First-principles data

Crystal & Space group & Theory & ΔEf [eV per atom] \\
\hline
hexagonal BaV₆O₁₁ & P6₃/mmc & vdW-DF3-opt2 & -2.65 \\